Calculated properties

At the PBE0 level, F on O's site next to La on Zr's site in monoclinic ZrO2 in P21/c shows a (1+/0) defect level above the top of the valence band of 0.91 eV.
At the r2SCAN+rVV10 level, Hf2Ba3S7(101) surface in I4/mmm, no. 139 (outermost layer a half-occupied layer of S, subsurface HfS, S and Ba, from the bulk band edges) shows an electron affinity (EA) of 4.31 eV.
At the r2SCAN meta-GGA level, Hf3Si(110) surface in Pm-3m, no. 221 (outermost layer a half-occupied layer of HfSi, subsurface 2 Hf) shows a shift of the outer Hf atoms toward the vacuum, relative to the slab midplane of -0.05 Å and a shift of the outer Si atoms toward the vacuum, relative to the slab midplane of -0.28 Å.
At the HSE06 hybrid DFT level, Li migration by the interstitial mechanism in ZnS in F-43m (zinc-blende, charge +1) shows a 3D migration barrier of 0.60 eV.
At the r2SCAN meta-GGA level, NbAs(001) surface in I4_1md, no. 109 (outermost layer As, subsurface Nb) shows a WF of 5.34 eV.
At the r2SCAN on a learned potential's paths level, Cu vacancy migration in SnCu3 in P6_3/mmc, no. 194 (path: the easiest) shows an activation energy for migration of 0.52 eV.
At the r2SCAN meta-GGA level, In8RhU2(113) surface in P4/mmm, no. 123 (outermost layer 2 In, subsurface UIn) shows a surface energy γ of 1.02 J/m2.
According to r2SCAN with HSE06 band edges, a Co-on-Hf substitution (Co_{Hf}) in ordered Hf0.5Zr0.5O2 in P-1, no. 2 has an unpaired electron number in the q = +1 state of 2, an unpaired electron number in the q = 0 state of 1, an unpaired electron number in the q = -1 state of 4, an unpaired electron number in the q = -2 state of 3 and an unpaired electron number in the q = -3 state of 2.